{"compound": "ZrNBr", "space_group": "#59", "system": "2D form, 2 layers thick", "method": "DFT (LDA)", "cleaving energy [J/m2]": 0.15}
{"compound": "Bi₄ZnCdS₈", "space_group": "#82", "method": "DFT (PBE)", "volumetric mass density [g/cm³]": 5.612, "mean NN distance [Å]": 2.552, "lattice parameter a [Å]": 9.505, "cell parameter along the c axis [Å]": 8.320, "average bond length from Cd to its 4 closest atoms [Å]": 2.581, "average bond length from Zn to its 4 closest atoms [Å]": 2.402}
{"compound": "rock-salt TlI", "system": "(001) surface plane, 3.6 Å slab", "method": "revPBE", "surface energy [J/m2]": 0.06}
{"compound": "Sr₃P₄", "space_group": "#43", "system": "(010) surface plane, 4.3 Å slab", "method": "DFT (PBEsol)", "electron affinity (EA) [eV]": 1.92}